Task: estimate the HISS result for Fe replacing Ni (Fe_Ni) in NiBiF₅ in C2/c (1 in 4) (remark: not the ground state).
Answer: computed electronic gap between occupied and empty levels 4.501 eV, net spin magnetisation per cell 10 μ_B and maximum site-projected spin moment 3.587 μ_B

Q: What does PBEsol give for neutral antisite S on the Se sublattice (S_Se) in Pb₇S₅Se₂ in I4/mmm (28-atom cell)?
A: The computed electronic gap between occupied and empty levels is 0.169 eV.

Task: estimate the PBEsol result for Au replacing Ni (Au_Ni) in Rb₂NiAs₂ in C2/c (1 in 6).
Answer: computed electronic gap between occupied and empty levels 0.000 eV

Task: estimate the HSE06 result for In2Ga5GeP2As6 in P1 (close pair).
Answer: computed electronic gap between occupied and empty levels 0.000 eV